crystal  case  theory  remark  result
Si$_{0.5}$Ge$_{0.5}$(100) carrying OH on the Si and H on the Ge of each dimer, alternately on either side of the row  reaction Ge-H* + MoCl5 → Ge-MoCl4* + HCl, A = 1.22 nm² per cell  HSE06-D3(BJ)//r2SCAN+rVV10  r2SCAN+rVV10 missed its lab check on barriers; a higher saddle may lie on the way; an unconfirmed saddle; one random arrangement of the alloy  E$_{TS}$ − E(separated reactants) -1.00 eV
bare W(110)  reaction Hf(NMe2)4 → C8H23HfN4* + H* (by C-H scission; Hf(NMe2)4 = tetrakis(dimethylamido)hafnium) at a full inhibitor layer of (dimethylamino)dimethyl(3,3,3-trifluoropropyl)silane (bound by SiMe2(C2H4CF3)(NMe2) → SiC6H13NF3* + CH3*; 1.3 per nm²), less one molecule per cell,, 1.48 nm² cell  optB88-vdW//r2SCAN+rVV10  not checked against measurements  E$_{TS}$ − E(separated reactants) -2.07 eV; activation energy from the adsorbed state 0.44 eV; ΔE$_{TS}$, inhibited minus uninhibited surface, each at its best site 0.85 eV; reaction energy from the separated reactants to the adsorbed products -3.24 eV
bare TiN(100)  reaction [CH3O]* + Mo(CO)6 → [CH3O]Mo(CO)5* + CO at a full inhibitor layer of trimethoxy(propyl)silane (bound by Si(nPr)(OMe)3 → SiC5H13O2* + CH3O*; 1.7 per nm²), 1.78 nm² cell  rev-vdW-DF2//r2SCAN+rVV10  not checked against measurements; an unconfirmed saddle  E$_{TS}$ − E(separated reactants) 0.80 eV; activation energy from the adsorbed state 1.20 eV
native cobalt oxide, modelled as wurtzite CoO(0001) with 5.7 bridging OH/nm²  reaction O-[C6H11]* + MoO2Cl2 → O-MoOCl2(O[C6H11])* at a full inhibitor layer of 3-hexyne (bound by hexyne + H* → C6H11*; 2.8 per nm²), A = 1.40 nm² per cell  optB88-vdW//r2SCAN+rVV10  not checked against measurements; an unconfirmed saddle; its electronic state is in doubt; this method nearly closes the oxide's gap  E$_{TS}$ − E(separated reactants) 0.46 eV; activation energy from the adsorbed state 1.11 eV
amorphous MoO$_{3}$ surface bearing 4.1 OH groups per square nanometer, a model of the native oxide on Mo metal  reaction Ru(tmm)(CO)3 → Ru(tmm)(CO)2* + CO (Ru(tmm)(CO)3 = tricarbonyl(trimethylenemethane)ruthenium) at a full inhibitor layer of ethanol (bound by EtOH + OH* → C2H5O* + H2O; 3.4 per nm²), A = 1.46 nm² per cell  HSE06-D3(BJ)//r2SCAN+rVV10  not checked against measurements; from a constrained structure, not a true saddle; one patch of a glass that a learned potential made  E$_{TS}$ − E(separated reactants) 1.23 eV; activation energy from the adsorbed state 1.99 eV; ΔE$_{TS}$, inhibited minus uninhibited surface, each at its best site 0.20 eV
methylated a-SiO$_{2}$ (SiOCH model) with 2.8 Si-CH$_{3}$ and 1.4 OH per nm²  reaction O-H* + Si(NCO)4 → O-Si(NCO)3* + HNCO at a full inhibitor layer of (dimethylamino)trimethylsilane (bound by SiMe3(NMe2) + H* → SiC3H9* + C2H7N; 0.7 per nm²), A = 1.45 nm² per cell  r2SCAN+rVV10  not checked against measurements; one patch of a glass that a learned potential made; the slab may have a lower form  E$_{TS}$ − E(separated reactants) 1.04 eV; activation energy from the adsorbed state 1.81 eV; ΔE$_{TS}$, inhibited minus uninhibited surface, each at its best site 0.50 eV; reaction energy from the separated reactants to the adsorbed products -0.64 eV; overall reaction energy, separated reactants to separated products -0.24 eV
bare Co(0001) surface  reaction [C4H7O]* + MoCl5 → Cl* + [C4H7O]MoCl4* at a full inhibitor layer of butanal (bound by butanal → C4H7O* + ½ H2; 6.1 per nm²), A = 1.47 nm² per cell  r2SCAN+rVV10  not checked against measurements; a structure isn't fully relaxed; the top may be a constrained point on the way into the layer; the true top may be higher  E$_{TS}$ − E(separated reactants) 2.05 eV
bare Ru(0001) surface  reaction [C3H4F3S]* + Ru(EtCp)2 → EtCp* + [C3H4F3S]Ru(EtCp) (Ru(EtCp)2 = bis(ethylcyclopentadienyl)ruthenium) at a full inhibitor layer of CF3C2H4SH (bound by CF3C2H4SH → C3H4SF3* + ½ H2; 5.7 per nm²), A = 1.57 nm² per cell  r2SCAN+rVV10  not checked against measurements; an inhibitor lifts off the surface, over an unknown barrier; includes a rearrangement of the surface; its electronic state is in doubt; the top may be a constrained point on the way into the layer  E$_{TS}$ − E(separated reactants) 6.62 eV
Cl-passivated Si(100)-2×1 with each dimer atom bonded to one Cl  reaction Mo(PhEt)2 → Mo(PhEt)* + PhEt (Mo(PhEt)2 = bis(ethylbenzene)molybdenum), A = 1.18 nm² per cell  rev-vdW-DF2//r2SCAN+rVV10  r2SCAN+rVV10 missed its lab check on barriers; a lower path may exist; a structure isn't fully relaxed; from a constrained structure, not a true saddle; its electronic state is in doubt  E$_{TS}$ − E(separated reactants) 1.14 eV
Ru(0001) surface covered by disordered RuO$_{2}$ with 3.8 OH/nm² (Ru native-oxide model)  reaction [C6H6N]* + MoCl5 → Cl* + [C6H6N]MoCl4 at a full inhibitor layer of aniline (bound by aniline + OH* → C6H6N* + H2O; 3.8 per nm²), A = 1.57 nm² per cell  optB88-vdW//r2SCAN+rVV10  not checked against measurements; a structure isn't fully relaxed; from a constrained structure, not a true saddle; its electronic state is in doubt; one patch of a glass that a learned potential made  E$_{TS}$ − E(separated reactants) 0.05 eV
bare Cu(111) surface  reaction Ru(EtCp)2 → C14H17Ru* + H* (by C-H scission; Ru(EtCp)2 = bis(ethylcyclopentadienyl)ruthenium) at a full inhibitor layer of butylsilane (bound by SiH3(nBu) → SiC4H11* + ½ H2; 6.1 per nm²), less one molecule per cell,, A = 1.48 nm² per cell  optB88-vdW//r2SCAN+rVV10  not checked against measurements; an unconfirmed saddle  E$_{TS}$ − E(separated reactants) 1.95 eV; activation energy from the adsorbed state 3.08 eV; ΔE$_{TS}$, inhibited minus uninhibited surface, each at its best site 1.78 eV
OH-terminated amorphous HfO$_{2}$ (6.7 OH nm⁻²)  reaction [C6H4FN]H* + Hf(NMe2)4 → [C6H4FN]Hf(NMe2)3* + HNMe2 (Hf(NMe2)4 = tetrakis(dimethylamido)hafnium) at a full inhibitor layer of FC6H4NH2 (bound by FC6H4NH2 + OH* → C6H5NF* + H2O; 3.3 per nm²), A = 1.19 nm² per cell  optB88-vdW//r2SCAN+rVV10  not checked against measurements; an unconfirmed saddle; one patch of a glass that a learned potential made; other bonds change too  E$_{TS}$ − E(separated reactants) -0.10 eV; activation energy from the adsorbed state 1.03 eV
Mo(110) surface covered by half a monolayer of oxygen on triply coordinated sites in a (2×1) pattern  reaction [C4H9S]* + Hf(NMe2)4 → NMe2* + [C4H9S]Hf(NMe2)3 (Hf(NMe2)4 = tetrakis(dimethylamido)hafnium) at a full inhibitor layer of butanethiol (bound by BuSH → C4H9S* + ½ H2; 5.0 per nm²), A = 1.82 nm² per cell  optB88-vdW//r2SCAN+rVV10  not checked against measurements; from a constrained structure, not a true saddle  E$_{TS}$ − E(separated reactants) 2.47 eV; activation energy from the adsorbed state 3.42 eV
(0001)-oriented wurtzite ZnO with a hydroxyl-terminated surface carrying 5.6 bridged OH groups/nm²  reaction Ru(tmm)(CO)3 → RuC7H6O3* (in which the surface's O-H bond parts; Ru(tmm)(CO)3 = tricarbonyl(trimethylenemethane)ruthenium) at a full inhibitor layer of (dimethylamino)trimethylsilane (bound by SiMe3(NMe2) + H* → SiC3H9* + C2H7N; 2.8 per nm²), A = 1.44 nm² per cell  rev-vdW-DF2//r2SCAN+rVV10  not checked against measurements; the polar slab has an unscreened field  E$_{TS}$ − E(separated reactants) 1.61 eV; activation energy from the adsorbed state 1.94 eV; reaction energy from the separated reactants to the adsorbed products 1.28 eV
hydroxylated rutile SnO$_{2}$ (110) slab with 4.7 terminal OH/nm² and 4.7 bridging OH/nm²  reaction O-[C3H9Si]* + HfCl4 → O-HfCl3* + [C3H9Si]Cl at a full inhibitor layer of (dimethylamino)trimethylsilane (bound by SiMe3(NMe2) + H* → SiC3H9* + C2H7N; 2.3 per nm²), less one molecule per cell,, A = 1.29 nm² per cell  HSE06-D3(BJ)//r2SCAN+rVV10  not checked against measurements; from a constrained structure, not a true saddle; sensitive to the slab's thickness  E$_{TS}$ − E(separated reactants) 0.45 eV; activation energy from the adsorbed state 2.52 eV
bare Ir(111) surface  reaction Ru(EtCp)2 → Ru(EtCp)* + EtCp* (Ru(EtCp)2 = bis(ethylcyclopentadienyl)ruthenium) at a full inhibitor layer of (dimethylamino)trimethylsilane (bound by SiMe3(NMe2) → SiC5H14N* + ½ H2; 1.9 per nm²), A = 1.59 nm² per cell  optB88-vdW//r2SCAN+rVV10  not checked against measurements; a higher saddle may lie on the way; the inhibitors move aside, over an unknown barrier; the top may be a constrained point on the way into the layer  E$_{TS}$ − E(separated reactants) 1.78 eV; ΔE$_{TS}$, inhibited minus uninhibited surface, each at its best site 3.72 eV
OH-terminated amorphous Al$_{2}$O$_{3}$ (7.2 OH nm⁻²)  reaction Si2H6 → SiH2(SiH3)* + H* (with one of the surface's OH pulled off it and onto the Si, so that the unit has no bond to the surface), A = 1.11 nm² per cell  optB88-vdW//r2SCAN+rVV10  r2SCAN+rVV10 missed its lab check on barriers; a lower path may exist; one patch of a glass that a learned potential made; the saddle may be that of another motion; the slab has a lower form  E$_{TS}$ − E(separated reactants) 0.79 eV